Pt3La on amorphous ZrO2 by r2SCAN with HSE06 band edges (remark: a learned potential made the glass; doubtful) => p-type Schottky barrier height 3.68 eV
CoW on amorphous ZrO2 by r2SCAN with HSE06 band edges (remark: a learned potential made the glass; doubtful) => p-type Schottky barrier height 3.65 eV
Pd3Ta/ZrO2 by r2SCAN with HSE06 band edges (remark: a learned potential made the glass; doubtful) => p-type Schottky barrier height 3.54 eV
AlDyO3 on top of GaN by r2SCAN with hybrid band edges (remark: a learned potential made the glass; 4f levels left out) => ΔE_v (barrier for holes) 1.42 eV
Hf3Au/HfO2 by r2SCAN with HSE06 band edges (remark: a learned potential made the glass; doubtful) => p-type Schottky barrier height 4.39 eV
RuW/Al2O3 by r2SCAN with HSE06 band edges (remark: a learned potential made the glass; doubtful) => p-type Schottky barrier height 4.07 eV
RuSb/SiO2 by r2SCAN with HSE06 band edges (remark: a learned potential made the glass; doubtful) => p-type Schottky barrier height 4.78 eV
Mn3Ba on amorphous Al2O3 by r2SCAN with HSE06 band edges (remark: a learned potential made the glass; doubtful) => p-type Schottky barrier height 5.06 eV
Hf0.6Ga0.4O1.8 on top of 4H-SiC by r2SCAN with hybrid band edges (remark: a learned potential made the glass) => ΔE_v (barrier for holes) 2.35 eV
Al0.5Y0.5O1.29N0.14 on top of 4H-SiC by r2SCAN with hybrid band edges (remark: a learned potential made the glass) => ΔE_v (barrier for holes) 1.79 eV
Rh/SiO2 by r2SCAN with HSE06 band edges (remark: a learned potential made the glass; doubtful) => p-type Schottky barrier height 4.39 eV
Al0.5Dy0.5O1.29N0.14 on top of GaN by r2SCAN with hybrid band edges (remark: a learned potential made the glass; 4f levels left out) => ΔE_v (barrier for holes) 0.415 eV